Cd$_{3}$Se$_{2}$Te in P3m1, no. 156, +3% (0001) biaxial strain, out-of-plane dimension fixed; WC; total energy per atom referenced to zero strain: 17.60 meV atom⁻¹; mean biaxial stress (tension positive): 2.897 GPa
D022 TaNi$_{3}$ in I4/mmm, no. 139, (100) biaxial strain, ε = +1.2%; EAM (force field); total energy per atom referenced to zero strain: 2.318 meV atom⁻¹; mean biaxial stress (tension positive): 2.522 GPa